First-principles data

| Formula | Space group | Case | Theory | Remark | Result |
|---|---|---|---|---|---|
| TaNbN2 | P-6 | - | PET-OMat-S (machine-learned potential) | - | GH 168.9 GPa; VRH-averaged elastic modulus E 425.1 GPa; elastic tensor component C11 490.4 GPa; elastic tensor component C12 213.1 GPa; elastic tensor component C13 158.0 GPa; elastic tensor component C33 605.9 GPa |
| AgSn3 | Cmmm | on the lattice of AgIn3 | r2SCAN | - | near-Fermi-level density of states (DOS, window half-width ≈ 0.2 eV) 0.389 states/eV per atom; average Fermi velocity 9.892 10⁵ m/s |
| hexagonal ZrMoS4 | P-6m2, #187 | (0001) plane strained biaxially by -1.6% | GFN1-xTB (tight binding) | doubtful: it relaxed to a cell whose proportions differ from the given one's by over 8% | volume per atom 19.0 Å3/atom |
| tetragonal Sr2PbZr3O9 | P4/mmm, #123 | at 4 GPa | LAK | - | direction-averaged hole mass mh (harmonic mean) 1.658 m_e |